First-principles data

LiZnAsO4 (I-4); r2SCAN+rVV10; m_e*: 0.45 m0
Ga3SeS2 (P-1); HSE06+D3(BJ) (remark: doubtful); m_e*: 0.44 m0